Calculated properties

Calculations on TiNi4Ga (C2/m) with HSE06 (remark: doubtful: the average over energy may be far from the value at the Fermi level itself, and can even change the other way) yield a N(E) within ~0.4 eV of EF of 0.390 states/eV per atom.
Calculations on TiTa2Nb3N6 (P3m1) with PBEsol yield a N(E) within ~0.4 eV of EF of 0.305 states/eV per atom, a modulus of rigidity (Hill average) of 218.3 GPa, a Young's modulus (Voigt–Reuss–Hill average) of 537.7 GPa, an elastic stiffness coefficient c11 of 602.6 GPa, an elastic stiffness coefficient c12 of 215.8 GPa and an elastic stiffness coefficient c13 of 139.3 GPa.
Calculations on Ca2Bi3 (C2/m) with HSE06 yield a N(E) within ~0.4 eV of EF of 0.325 states/eV per atom.
Calculations on YScGe2 (Pm) with r²SCAN yield a N(E) within ~0.4 eV of EF of 0.485 states/eV per atom, a largest normal-mode wavenumber at the simulation cell's Brillouin-zone center of 235.5 cm^-1 and a ΔE_mix vs. Cmcm ScGe and Cmcm YGe of 30.72 meV atom⁻¹.
With LDA, we obtain for CdSnSe2 (P4/mmm) a N(E) within ~0.4 eV of EF of 0.193 states/eV per atom and a ΔE_mix vs. Fm-3m CdSe and Fm-3m SnSe of 6.924 meV atom⁻¹.
Calculations on Ba3InO (Pm-3m) with LDA yield a N(E) within ~0.4 eV of EF of 0.801 states/eV per atom.
With vdW-DF2, we obtain for Pb3Si2Ge (Cm) a N(E) within ~0.4 eV of EF of 0.146 states/eV per atom.
Calculations on LaSc2In3 (P4/mmm) with LDA yield a N(E) within ~0.4 eV of EF of 0.781 states/eV per atom.
Calculations on V5Ni (P2/m) with BEEF-vdW yield a N(E) within ~0.4 eV of EF of 1.331 states/eV per atom.
Calculations on Ba2Ni3 (P-3m1) with r²SCAN yield a N(E) within ~0.4 eV of EF of 0.961 states/eV per atom.
Calculations on MgSc2CSn (P4/mmm) with HISS yield a N(E) within ~0.4 eV of EF of 0.075 states/eV per atom.
With LDA, we obtain for NaFeS2 (C2/m) (remark: not the ground state; doubtful) a N(E) within ~0.4 eV of EF of 0.569 states/eV per atom.
With rev-vdW-DF2, we obtain for Re4S4Te3Se (R3m) (+0.5% biaxial strain in the (0001) plane) a N(E) within ~0.4 eV of EF of 0.120 states/eV per atom, a strain-induced change in total energy of 0.569 meV atom⁻¹ and an average in-plane stress (tensile positive) of 0.866 GPa.
Calculations on Sr4CoAu (P4/mmm) with PBEsol yield a N(E) within ~0.4 eV of EF of 1.199 states/eV per atom.
With WC, we obtain for Au2Cu (P-1) a N(E) within ~0.4 eV of EF of 0.285 states/eV per atom.
Calculations on ZnPbGeO4 (Pmc2_1) with PBEsol yield a N(E) within ~0.4 eV of EF of 0.204 states/eV per atom, a modulus of rigidity (Hill average) of 33.89 GPa, a Young's modulus (Voigt–Reuss–Hill average) of 87.15 GPa, a ν_VRH of 0.286, a polycrystalline longitudinal sound velocity of 3.919 km/s and a speed of sound (shear waves, polycrystal) of 2.146 km/s.